Compound & Symmetry & Functional & Remark & Formation energy [eV/atom] \\
\hline
AsNO & P32 & DFT-PBEsol & - & -0.16 \\
N$_6$Nb$_4$TaZr & P$\bar{6}$m2 & DFT-HSE06 & - & -1.33 \\
IrO$_3$Pb$_2$ & Immm & DFT-r2SCAN & - & -0.77 \\
PSr & C2/m & r2SCAN+SOC & - & -1.05 \\
Ge$_3$S$_3$Se$_2$Te & P3m1 & DFT (LDA) & doubtful: it includes the strain energy of another functional's geometry & -0.16 \\
Rh$_2$SnY & I4/mmm & DFT-r2SCAN & - & -0.83 \\
MgCd3O4 & Pmmm & DFT (LDA) & doubtful: it includes the strain energy of another functional's geometry & -1.53 \\
C$_2$Nb$_3$Sb$_2$Ta & P3m1 & DFT-HSE06 & - & -0.52 \\
ScIn2Al & P4/mmm & DFT-PBEsol & - & -0.36 \\
N$_2$Si & Pa$\bar{3}$ & PET-OMAD-S (machine-learned potential) & - & -0.76 \\
Mo2AlRh & Cmmm & DFT (LDA) & - & -0.20 \\
Al$_2$Ta$_2$Ti & P4/mbm & mBEEF & - & -0.19 \\